1. MoO(OH)Br₂* + H* → MoOBr₂* + H₂O* on Mo/Si-terminated tetragonal MoSi₂(110): harmonic transition-state theory on RPBE//rev-vdW-DF2 (remark: the saddle is only one stage's, and another may be higher; DFT didn't follow the whole path) log10 of the forward rate constant in s⁻¹ (200 °C, per site at unit coverages) -4.3, log10 of the forward rate constant in s⁻¹ (300 °C, per site at unit coverages) -1.3, log10 of the forward rate constant in s⁻¹ (400 °C, per site at unit coverages) 0.8, log10 of the backward rate constant in s⁻¹ (300 °C, per site at unit coverages) 3.0
2. aqueous reaction of HF with SiF₃–NHSiF₃ (a molecular model of silicon nitride) to cleave the Si–N linkage, plus 3 explicit H2O, etchant conc. 1 M, proceeding associatively on a path other than the lowest found: ωB97M-V/C-PCM//B3LYP-D4 (remark: this method missed its lab check; ωB97M-V's Si-N barriers are far below those from measured etch rates) Gibbs energy barrier at 25 °C (largest rise from the reactants or any minimum reached first) 29.8 kJ/mol
3. RuCl₂(CO)₃···HCOOH precursor complex on the gas-phase protolysis pathway to Ru(HCOO)Cl(CO)₃ + HCl, multiplicity = 1: r2SCAN-D4//ωB97X-D3(BJ) (remark: not checked against measurements) enthalpy at 298 K relative to the separated reactants -132.7 kJ/mol
4. MoP [P6̄m2, no. 187], dissolved Cr, chemical-potential range limited by precipitation of the pure elements or by vacancies forming spontaneously, without other compounds as competing phases: optB86b-vdW on r2SCAN geometries (remark: not checked against measurements) equilibrium activation energy of diffusion as an interstitial, from its most stable site (Mo-rich) 5.14 eV, equilibrium activation energy of diffusion as an interstitial, from its most stable site (P-rich) 6.51 eV